DFT results

Task: estimate the r2SCAN result for strontium nitride (Sr₃N₂) [No. 12].
Answer: mean distance between the Sr site and its first-shell neighbors 2.709 Å